DFT results

Q: What does LDA give for a (11-20) slab of CaSn2 (No. 166) (11.1 Å thick film) (remark: doubtful: it includes the strain energy of another functional's geometry)?
A: The surface energy σ is 0.92 J m⁻².

Task: estimate the PET-OMat-S+D3(BJ) (machine-learned potential) result for 2H-SnS2 (No. 164).
Answer: volume 22.6 Å^3/atom

Task: estimate the HSEsol result for Cr_Al (q = 0) in ZrCr2Al4 (No. 139) (calculated in a cell of 28 atoms).
Answer: electronic density of states near the Fermi level (within about 0.4 eV) 0.437 states/eV per atom

Q: What does PET-OMat-S (machine-learned potential) give for MgZn4Se4Te (No. 44)?
A: The formation energy per atom is -0.76 eV atom⁻¹.

Task: estimate the r2SCAN result for Br_Se (next to 3 Zr) in Zr2TiSe3Te3 (No. 8) (1 in every 9 substituted).
Answer: electronic density of states near the Fermi level (within about 0.4 eV) 0.376 states/eV per atom

Task: estimate the PBEsol result for Cr_i (q = 0) in CrPd5P (No. 123) (calculated in a cell of 28 atoms).
Answer: electronic density of states near the Fermi level (within about 0.4 eV) 0.672 states/eV per atom, spin polarization near EF 67.63 %, total magnetization of the cell 17.98 μB and largest local magnetic moment (spin contribution) 3.299 μB

Q: What does PBEsol give for Sb_S in LiAgAl2S4 (No. 82) (1 in every 16 substituted) (remark: doubtful)?
A: The substitution energy E_sub is 3.22 eV.

Q: What does LDA give for a (11-20) slab of Y4N3 (No. 166) (8.6 Å thick film)?
A: The calculated electronic band gap is 0.00 eV.

Task: estimate the r2SCANh result for BeZnSiGeAs4 (No. 5) (remark: doubtful: it includes the strain energy of another functional's geometry).
Answer: excess enthalpy over a mechanical mixture of C2 BeZnSi2As4 and C2 BeZnGe2As4 1.037 meV atom⁻¹

Task: estimate the HSE06 result for Ge_Ta in α-Ta2C (1 in every 18 substituted).
Answer: electronic density of states near the Fermi level (within about 0.4 eV) 0.205 states/eV per atom

Q: What does Stillinger-Weber (force field) give for HgZn2Te3 (No. 156)?
A: The elastic tensor component C44 is 15.03 GPa, the ν_VRH is 0.336, the isotropic aggregate VP is 3.338 km/s, the transverse acoustic velocity vT in polycrystalline form is 1.660 km/s and the ΘD (elastic) is 178.4 K.

Task: estimate the rMS-RPBEl result for the (100) surface of K2MgGeS4 (C2) (3.5 Å film).
Answer: calculated electronic band gap 2.74 eV